## IrMnTaTi, (110) slab, about 9 Å thick
PBEsol results
cell parameter a: 4.331 Å
lattice parameter b: 6.125 Å
average nearest-neighbour interatomic distance: 2.546 Å
thickness excluding van der Waals radii: 6.658 Å

## N₄VZr₄ (space group I4/m, #87), (101) surface plane, 7.6 Å film
PBEsol results
surface energy σ: 2.46 J/m^2

## TiBr2Cl (space group Ama2)
LDA results
net spin moment: 0.00 Bohr magnetons per atom

## YWC2 (space group Pnma)
HSEsol results
electronic DOS in a window of about ±0.4 eV centered on the Fermi energy: 0.246 states/eV per atom